1. Mo$_{3}$Si$_{4}$ (I4/mmm): linear response in r2SCAN dimensionless e-ph coupling constant 0.19